{"formula": "V3Te2Se4", "sg": "Cm", "xc": "rMS-RPBEl", "remark": "doubtful: it includes the strain energy of another functional's geometry", "energy of mixing ΔE_mix (reference states: VTe2 and VSe2, both in space group C2/m) [meV per atom]": -13.48}